Calculations on N substituting for O in Rb7Au5O2 in Immm (1 in 4) with DFT-PBEsol (remark: doubtful: the cells may differ in a second way, such as a distortion that only some of them made, so their differences needn't come from the stated change) yield a cell parameter a of 5.538 Å, a b of 9.456 Å, a cell parameter along the c axis of 16.58 Å and a relative change in mean atomic volume of 0.318 %. Calculations on Fe substituting for Ge in GeS2 in I-42d (1 in 16) with hybrid DFT (HSE06) yield a cell parameter a of 5.754 Å, a cell parameter along the c axis of 8.930 Å, a doped-site bond distance d_avg, averaged over the 4 nearest neighbours of 2.217 Å and a relative change in mean atomic volume of -0.135 %.